Computed values

formula	system	method	remark	result
hydroxylated hexagonal La₂O₃(0001) (10.0 OH/nm²)	surface O atom (bonded to 2 H and 2 La; donating an H bond to F, donating an H bond to O; 0.1 Å above the adsorbate-free surface's top heavy atom) beside reacted HF (split into F (on La) and H (on O)), coverage 0.83 per nm²	r²SCAN+rVV10	one of several forms of this termination; the surface is metastable, as it has a lower form; other products may be lower	d_O-H 1.00 angstrom; minimum O–La bond length 2.59 angstrom; length of the longest oxygen–lanthanum bond 2.82 angstrom; H-bond distance between its own H and the accepting O atom 1.65 angstrom; H-bond distance between its own H and the accepting F atom 1.57 angstrom
fluorinated wurtzite ZnO(10-10) with 11.9 F per nm²	surface O atom (bonded to H and 3 Zn; 1.7 Å below the adsorbate-free surface's top heavy atom) beside reacted HF (split into F (on Zn) and H (on O)), coverage 0.75 per nm²	r²SCAN+rVV10	the surface is metastable, as it has a lower form; other products may be lower	d_O-H 0.97 angstrom; minimum O–Zn bond length 2.00 angstrom; length of the longest oxygen–zinc bond 2.16 angstrom
hydroxylated monoclinic HfO₂(001) surface (7.6 bridging OH/nm²)	O atom (bonded to H and C; donating an H bond to O) of intact adsorbed acetic acid, coverage 0.95 per nm²	r²SCAN+rVV10	at best metastable, as a reacted form is lower	d_O-H 1.03 angstrom; d_O-C 1.30 angstrom; H-bond distance between its own H and the accepting O atom 1.54 angstrom; z coordinate relative to the highest non-hydrogen atom of the slab without adsorbate 2.3 angstrom
hydroxylated monoclinic ZrO2(-111), with 4.5 bridging OH per nm²	surface O atom (bonded to H and Zr, and to Zn of the adsorbate; 0.4 Å above the adsorbate-free surface's top heavy atom) beside intact adsorbed ZnEt2, coverage 0.75 per nm²	r²SCAN+rVV10	a bond of the surface opens	d_O-H 0.96 angstrom; d_O-Zr 2.10 angstrom; r(O_surf–Zn_ads) 2.14 angstrom